DFT results

We ran PBEsol on HSE06 geometries on the (Mg_Si–Si_C) defect complex in 4H-carborundum (P63mc, no. 186) (4H polytype, charge +3, spin 1/2, on the quasi-cubic site of C and the quasi-cubic site of Si, about Cs symmetry, nucleus: C with 4 Si at 1.91 to 1.93 Å and 1 Mg at 2.52 Å, 1.91 Å from the atom with the most spin, mean of 2 alike) and found that its isotropic ¹³C hyperfine coupling a is 14.1 MHz, its axial ¹³C hyperfine coupling b (A∥ = a + 2b) is 3.02 MHz and its net spin on the atom (in its Voronoi cell) is 0.031 electrons.